{"compound": "vertically stacked bilayer of PtSSe over ZrS2 (PtSSe ordered Se-Pt-S from below) in AbC CbA stacking", "system": "stacking notation starts at the bottom, capitals mark anions, common in-plane lattice imposed on the layers", "method": "optB86b-vdW", "remark": "not checked against measurements", "electrostatic potential step (vacuum above minus below) [mV]": -457.9}
{"compound": "PtSSe on SnS2 with the S plane at the interface (S-Pt-Se upward), midway between AbC AcB and AbC BaC stacking", "system": "stacking notation starts at the bottom, capitals mark anions, common in-plane lattice imposed on the layers", "method": "rev-vdW-DF2", "remark": "not checked against measurements", "electrostatic potential step (vacuum above minus below) [mV]": 613.3}
{"compound": "a bilayer of GaSe-type Ga2SSe (S-Ga-Ga-Se from the bottom) on GaS in AbbA BccB stacking", "system": "sites lettered from the bottom, anions in capitals, strained to a common lattice", "method": "HSE06-D3(BJ) on r²SCAN+rVV10 geometries", "remark": "not checked against measurements", "electrostatic potential step (vacuum above minus below) [mV]": 208.8}
{"compound": "a bilayer of MoSSe (S-Mo-Se from the bottom) on MoSSe (Se-Mo-S from the bottom) in AbA BcB stacking", "system": "under a vertical pressure of 1 GPa, sites lettered from the bottom, anions in capitals", "method": "rev-vdW-DF2", "remark": "not checked against measurements", "electrostatic potential step (vacuum above minus below) [mV]": -91.9, "interlayer shear mode of rigid layers [cm-1]": 23.7, "interlayer breathing mode of rigid layers [cm-1]": 39.9, "splitting of the top two valence bands at K [meV]": 96, "mean electrostatic potential at the upper layer's atoms minus the lower's [mV]": -89.7}